Simulation summary

Calculations on Ir deposition on an Ir(100) substrate by thermal ALD with sequential exposures to Ir(CH2CHCH2)(CO)3 and then O2 (doses: 10 Pa for 2 s then 100 Pa for 10 s, with 5 s purges) with a mean-field microkinetic model on rev-vdW-DF2 (worse than guessing on published processes) (remark: this model missed its lab check; the precursor already loosens a ligand as it lands; the model has no sink for the precursor's carbon, so any that stays limits growth; by-products leave only because the model's crowding weakens their binding; self-limited growth) yield a net Ir gain per ALD cycle at a substrate temperature of 200 °C of 4.9 atoms/nm².